HSE06 on r2SCAN geometries predicts that an O atom (bonded to 3 In; 3.51 Å from the defect) at interstitial H (charge -1; as a hydroxyl; nearest metals In at 2.7 Å, In at 2.8 Å, In at 2.8 Å, Ga at 2.9 Å and Zn at 3.3 Å) in a-InGaZnO (In:Ga:Zn = 3:1:2) (remark: such values missed their lab check; a learned potential made the glass; it may ionize in a larger cell; metals trap two of the electrons, and in HSE06 such forms are almost never as stable as charge +1) has a ¹⁷O quadrupole coupling C_Q (eQV_zz/h) of 6.45 MHz.
HSE06 on r2SCAN geometries predicts that an O atom (bonded to 3 In; 3.48 Å from the defect) at interstitial H (charge -1; as H on metal; nearest metals Ga at 1.6 Å, In at 2.2 Å, Ga at 3.0 Å, Zn at 3.0 Å and Ga at 3.3 Å) in a-InGaZnO (In:Ga:Zn = 2:3:1) (remark: such values missed their lab check; a learned potential made the glass; usually not the lowest form at this charge; includes a lasting rearrangement of the glass; the sign means little, as η is near 1) has a ¹⁷O quadrupole coupling C_Q (eQV_zz/h) of 4.43 MHz.
HSE06 on r2SCAN geometries gives an O atom (bonded to 1 In and 2 Ga; 3.12 Å from the defect) at interstitial H (charge +1; as a hydroxyl; nearest metals Zn at 2.3 Å, Zn at 2.4 Å, Ga at 2.5 Å, Ga at 2.8 Å and In at 3.2 Å) in non-crystalline InGaZnO4 formed by cooling at 270 kelvin per picosecond (remark: such values missed their lab check; a learned potential made the glass) a ¹⁷O quadrupole coupling C_Q (eQV_zz/h) of 4.03 MHz.
LAK on r2SCAN geometries gives an O atom (bonded to 2 In and 1 Zn; to 3 In and 1 Ga without the defect; 1.69 Å from the defect) at an O vacancy holding two H (charge +2; as one H on metal and a hydroxyl; the missing O was bonded to 1 In, 1 Ga and 1 Zn; nearest metals Ga at 1.8 Å, Zn at 2.1 Å, In at 2.1 Å, Ga at 3.0 Å and Zn at 3.6 Å) in a-InGaZnO (In:Ga:Zn = 2:1:1) (remark: such values missed their lab check; a learned potential made the glass; includes a lasting rearrangement of the glass) a ¹⁷O quadrupole coupling C_Q (eQV_zz/h) of 1.80 MHz.
LAK on r2SCAN geometries predicts that an O atom (bonded to 2 In and 1 Ga; 3.91 Å from the defect) at interstitial H (charge -1; as H on metal; nearest metals Zn at 1.7 Å, In at 2.0 Å, Zn at 3.0 Å, In at 3.0 Å and Zn at 3.5 Å) in a-InGaZnO (In:Ga:Zn = 2:1:3) (remark: such values missed their lab check; a learned potential made the glass; usually not the lowest form at this charge) has a ¹⁷O quadrupole coupling C_Q (eQV_zz/h) of 4.47 MHz.
r2SCAN with semicore states predicts that an O atom (bonded to 1 In, 2 Ga and 1 Zn at 1.85 to 2.42 Å) in a-InGaZnO (In:Ga:Zn = 1:2:1) (sample 4, generated by quenching, no defect introduced) (remark: such values missed their lab check; a learned potential made the glass) has a ¹⁷O quadrupole coupling C_Q (eQV_zz/h) of -3.47 MHz.
HSE06 on r2SCAN geometries predicts that an O atom (bonded to 1 Ga and 3 Zn; 3.82 Å from the defect) at an O vacancy holding one H (charge -1; as H on metal; the missing O was bonded to 2 Ga and 2 Zn; nearest metals Ga at 1.5 Å, Ga at 1.6 Å, Zn at 1.9 Å, Zn at 2.4 Å and Zn at 2.9 Å) in amorphous gallium-zinc oxide (1:1 Ga:Zn) (remark: such values missed their lab check; a learned potential made the glass; metals trap two of the electrons, and in HSE06 such forms are almost never as stable as charge +1) has a ¹⁷O quadrupole coupling C_Q (eQV_zz/h) of -3.85 MHz.
LAK on r2SCAN geometries gives an O atom (bonded to 2 In and 1 Zn; 3.36 Å from the defect) at an O vacancy holding one H (charge -1; as H on metal; the missing O was bonded to 3 In; nearest metals In at 2.1 Å, In at 2.1 Å, In at 3.1 Å, In at 3.6 Å and Ga at 3.7 Å) in a-InGaZnO (In:Ga:Zn = 10:1:1) (remark: such values missed their lab check; a learned potential made the glass; it may ionize in a larger cell; metals trap two of the electrons, and in HSE06 such forms are almost never as stable as charge +1; includes a lasting rearrangement of the glass) a ¹⁷O quadrupole coupling C_Q (eQV_zz/h) of 4.14 MHz.
LAK on r2SCAN geometries predicts that an O atom (bonded to 2 In and 2 Ga; 3.08 Å from the defect) at an O vacancy holding one H (charge +1; as H on metal; the missing O was bonded to 2 In and 1 Ga; nearest metals Ga at 1.9 Å, In at 2.2 Å, In at 2.4 Å, Ga at 3.0 Å and Ga at 3.4 Å) in amorphous indium-gallium oxide (1:2 In:Ga) (remark: such values missed their lab check; a learned potential made the glass) has a ¹⁷O quadrupole coupling C_Q (eQV_zz/h) of -2.08 MHz.
HSE06 on r2SCAN geometries gives an O atom (bonded to 3 Ga; 3.56 Å from the defect) at interstitial H (charge +1; as a hydroxyl; nearest metals Ga at 2.3 Å, Zn at 2.6 Å, Ga at 2.9 Å, In at 3.1 Å and Ga at 3.2 Å) in amorphous In-Ga-Zn oxide (In:Ga:Zn = 2:2:1) (remark: such values missed their lab check; a learned potential made the glass; includes a lasting rearrangement of the glass) a ¹⁷O quadrupole coupling C_Q (eQV_zz/h) of 6.04 MHz.
HSE06 on r2SCAN geometries gives an O atom (bonded to 3 In; 3.26 Å from the defect) at interstitial H (charge -1; as a hydroxyl; nearest metals In at 2.7 Å, In at 2.7 Å, Ga at 2.9 Å, In at 3.0 Å and In at 3.0 Å) in amorphous In-Ga oxide (In:Ga = 1:1) (remark: such values missed their lab check; a learned potential made the glass; metals trap two of the electrons, and in HSE06 such forms are almost never as stable as charge +1) a ¹⁷O quadrupole coupling C_Q (eQV_zz/h) of 5.01 MHz.
r2SCAN gives an O atom (bonded to 3 Ga; 2.70 Å from the defect) at interstitial H (charge -1; as a hydroxyl; nearest metals Ga at 2.4 Å, Ga at 2.7 Å, Ga at 2.8 Å, Ga at 2.9 Å and Ga at 3.1 Å) in am-Ga2O3 (remark: such values missed their lab check; a learned potential made the glass; metals trap two of the electrons, and in HSE06 such forms are almost never as stable as charge +1) a ¹⁷O quadrupole coupling C_Q (eQV_zz/h) of 5.84 MHz and an EFG tensor asymmetry of 0.32.
r2SCAN predicts that an O atom (bonded to 1 Ga and 2 Zn; 3.77 Å from the defect) at interstitial H (charge +1; as a hydroxyl; nearest metals Ga at 2.4 Å, Ga at 2.5 Å, Zn at 2.8 Å, Zn at 2.9 Å and Zn at 3.3 Å) in amorphous Ga-Zn oxide (Ga:Zn = 2:1) (remark: such values missed their lab check; a learned potential made the glass; includes a lasting rearrangement of the glass) has a ¹⁷O quadrupole coupling C_Q (eQV_zz/h) of 3.97 MHz and an EFG tensor asymmetry of 0.73.
LAK on r2SCAN geometries predicts that an O atom (bonded to 4 In; 3.71 Å from the defect) at an O vacancy holding one H (charge -1; as H on metal; the missing O was bonded to 2 In and 2 Ga; nearest metals Ga at 2.0 Å, In at 2.1 Å, In at 2.2 Å, Ga at 2.2 Å and In at 3.5 Å) in a-InGaZnO (In:Ga:Zn = 3:2:1) (remark: such values missed their lab check; a learned potential made the glass; metals trap two of the electrons, and in HSE06 such forms are almost never as stable as charge +1) has a ¹⁷O quadrupole coupling C_Q (eQV_zz/h) of 3.26 MHz.
r2SCAN predicts that an O atom (bonded to 3 In and 1 Zn; 3.76 Å from the defect) at interstitial H (charge -1; as a hydroxyl; nearest metals In at 2.4 Å, Zn at 2.5 Å, In at 2.6 Å, Zn at 2.6 Å and Ga at 3.5 Å) in a-InGaZnO (In:Ga:Zn = 1:1:4) (remark: such values missed their lab check; a learned potential made the glass; it may ionize in a larger cell; metals trap two of the electrons, and in HSE06 such forms are almost never as stable as charge +1) has a ¹⁷O quadrupole coupling C_Q (eQV_zz/h) of -2.57 MHz and an EFG tensor asymmetry of 0.57.
LAK on r2SCAN geometries gives an O atom (bonded to 4 In; to 3 In without the defect; 2.33 Å from the defect) at an O vacancy holding one H (charge -1; as H on metal; the missing O was bonded to 3 In; nearest metals In at 1.9 Å, In at 2.0 Å, In at 2.4 Å, In at 2.7 Å and Zn at 4.0 Å) in amorphous In-Zn oxide (In:Zn = 5:1) (remark: such values missed their lab check; a learned potential made the glass; the structure isn't a minimum in HSE06; it may ionize in a larger cell; metals trap two of the electrons, and in HSE06 such forms are almost never as stable as charge +1; the sign means little, as η is near 1) a ¹⁷O quadrupole coupling C_Q (eQV_zz/h) of 2.37 MHz.
HSE06 on r2SCAN geometries predicts that an O atom (bonded to 2 Ga and 1 Zn; 2.57 Å from the defect) at an O vacancy (charge 0; the missing O was bonded to 3 Ga; nearest metals Ga at 1.4 Å, Ga at 1.7 Å, Ga at 2.1 Å, Ga at 3.5 Å and Ga at 3.5 Å) in a-InGaZnO (In:Ga:Zn = 1:3:2) (remark: such values missed their lab check; a learned potential made the glass) has a ¹⁷O quadrupole coupling C_Q (eQV_zz/h) of 6.32 MHz.
HSE06 on r2SCAN geometries gives an O atom (bonded to 1 In, 1 Ga and 1 Zn; 2.93 Å from the defect) at an O vacancy holding one H (charge +1; as H on metal; the missing O was bonded to 2 Ga and 2 Zn; nearest metals Ga at 1.9 Å, Zn at 2.1 Å, Zn at 2.5 Å, Ga at 3.0 Å and Zn at 3.1 Å) in a-InGaZnO (In:Ga:Zn = 1:3:6) (remark: such values missed their lab check; a learned potential made the glass) a ¹⁷O quadrupole coupling C_Q (eQV_zz/h) of 4.78 MHz.
HSE06 on r2SCAN geometries gives an O atom (bonded to 4 In; 3.34 Å from the defect) at an O vacancy holding two H (charge +2; as one H on metal and a hydroxyl; the missing O was bonded to 4 In; nearest metals In at 2.0 Å, In at 2.1 Å, In at 2.4 Å, In at 2.6 Å and In at 3.5 Å) in amorphous indium-zinc oxide (1:1 In:Zn) (remark: such values missed their lab check; a learned potential made the glass) a ¹⁷O quadrupole coupling C_Q (eQV_zz/h) of -3.07 MHz.
r2SCAN gives an O atom (bonded to 3 Ga; 3.57 Å from the defect) at interstitial H (charge -1; as a hydroxyl; nearest metals Ga at 2.5 Å, Ga at 2.5 Å, Ga at 2.7 Å, Ga at 3.0 Å and Ga at 3.1 Å) in amorphous indium-gallium oxide (1:5 In:Ga) (remark: such values missed their lab check; a learned potential made the glass; metals trap two of the electrons, and in HSE06 such forms are almost never as stable as charge +1; includes a lasting rearrangement of the glass) a ¹⁷O quadrupole coupling C_Q (eQV_zz/h) of 7.43 MHz and an EFG tensor asymmetry of 0.23.
LAK on r2SCAN geometries gives an O atom (bonded to 3 In and 1 Zn; 3.26 Å from the defect) at an O vacancy holding one H (charge +1; as H on metal; the missing O was bonded to 3 In and 1 Zn; nearest metals Zn at 2.2 Å, In at 2.2 Å, In at 2.3 Å, In at 2.3 Å and Zn at 3.4 Å) in amorphous indium-zinc oxide (2:1 In:Zn) (remark: such values missed their lab check; a learned potential made the glass) a ¹⁷O quadrupole coupling C_Q (eQV_zz/h) of -1.90 MHz.
r2SCAN predicts that an O atom (bonded to 1 In, 1 Ga and 1 Zn at 1.83 to 2.04 Å) in a-InGaZnO (In:Ga:Zn = 5:1:6) (sample 1, generated by quenching, no defect introduced) (remark: such values missed their lab check; a learned potential made the glass) has a ¹⁷O quadrupole coupling C_Q (eQV_zz/h) of 5.39 MHz and an EFG tensor asymmetry of 0.27.